Computed values

Ge in place of Ga at the interface of Au(001) on β-Ga2O3(100), 2.83×10¹⁴ per cm² by HSE06 (remark: a lone dopant may differ; an idealized interface; the same calculation in r2SCAN failed its lab check on Si and Ge) → substitutional impurity energy on the Ga site in bulk β-Ga$_2$O$_3$, relative to the main interface site 0.56 eV, substitutional site energy on the Ga site in the fourth atomic layer of β-Ga$_2$O$_3$, relative to the main interface site 0.25 eV, relative energy of the impurity substituting for Ga in the first β-Ga$_2$O$_3$ atomic layer, referenced to the main interface site 0.00 eV
interface between ScRh and AlGaN$_2$(000$\bar{1}$) by r²SCAN → interfacial energy σ 1.38 J m-2
Ba0.5Ca0.5Sn0.75Ti0.25O3/Ba0.5Sr0.5Hf0.5Ge0.5O3 on Ba0.5Ca0.5Sn0.75Ti0.25O3(001) by a dielectric-dependent hybrid+SOC → VBO (first layer relative to the second layer) -0.125 eV, calculated energy gap of the first layer 4.977 eV, calculated energy gap of the second layer 6.703 eV
P-3m1 Co2AlSi2(0001) on R-3m PdCoO2(01-12) by r2SCAN+rVV10 → work of separation 2.10 J m-2, smallest cross-interface atomic separation 1.70 angstrom, contact potential difference (CPD) 0.05 eV
interface between ScPt and ZnSe(110) by r2SCAN with HSE06 band edges (remark: this method failed its lab check) → φ$_{Bn}$ 0.95 eV, φ$_{Bp}$ 1.34 eV
Si with a Sr$_{0.6}$Hf$_{0.4}$O$_{1.4}$ overlayer by dielectric-dependent PBE0 (remark: a learned potential made the glass; this method failed its lab check) → calculated energy gap of the insulator 5.570 eV
Pm$\bar{3}$m ZrRu(110)/Pm$\bar{3}$m CsHgF$_3$(110) by r2SCAN+rVV10 with HSE06 band edges (remark: this method failed a lab check: a barrier's change between two metals on one substrate) → φ$_{Bn}$ -0.08 eV, φ$_{Bp}$ 2.41 eV
I$\bar{4}$ Ni$_3$P(110)/P6$_3$/mmc Mg(0001) by r2SCAN+rVV10 → work of separation 2.23 J m-2, smallest cross-interface atomic separation 2.44 angstrom, contact potential difference (CPD) 1.01 eV
I$\bar{4}$2m Zr$_3$GeO$_8$(001)/Im$\bar{3}$m W(100) by r2SCAN+rVV10 (remark: an idealized interface; this method failed its lab check) → relaxed-ion interfacial 1/C -0.1 m²/F, interface contribution to EOT (relaxed ions) 0.0 angstrom
A-type sesquioxide-type La$_2$O$_3$(0001) covered by Cu(001) by r2SCAN+rVV10 (remark: this method failed a lab check: a work of adhesion's change between two substrates) → work of separation 1.03 J m-2, W$_{ad}$ (capped at 2γ_metal) 1.03 J m-2, Young contact angle θ$_Y$ 119 deg
Im$\bar{3}$m Nb(100)/P$\bar{1}$ HfZrO$_4$(001) [baddeleyite (001)] by r2SCAN+rVV10 → smallest cross-interface atomic separation 2.02 angstrom, interfacial dipole shift -0.20 eV
C2/m Nb$_2$Se(001)/Pm$\bar{3}$m RuAl(110) by r2SCAN+rVV10 → work of separation 2.19 J m-2, smallest cross-interface atomic separation 2.52 angstrom, contact potential difference (CPD) -1.13 eV
crystalline Ir3Ni on amorphous Al2O3 with 4.5 O/nm² between them by r2SCAN with HSE06 band edges (remark: a learned potential made the glass; doubtful) → φ$_{Bp}$ 2.609 eV
Imm2 Cu2GeTe3(010) on Pa-3 RuSe2(100) by r2SCAN+rVV10 (remark: this method failed a lab check: work of separation) → work of separation 0.81 J m-2
P6$_3$/mmc Zr$_2$InN(0001)/I4/mmm TiAl$_3$(112) by r2SCAN+rVV10 → work of separation 3.74 J m-2, smallest cross-interface atomic separation 2.73 angstrom, contact potential difference (CPD) 0.33 eV
Fm-3m AgCl(100) on Fm-3m GeTe(100) by r2SCAN+rVV10 with HSE06 band edges → VBO (film relative to the substrate) -1.64 eV, CBO (film relative to the substrate) 0.43 eV